BiSc4SiTe2 (space group R-3m, #166) by DFT (r2SCAN) → density 5.63 g/cm³, energy above competing phases 39 meV/atom, cohesive energy 4.53 eV/atom, states at Fermi level 0.32 per eV per atom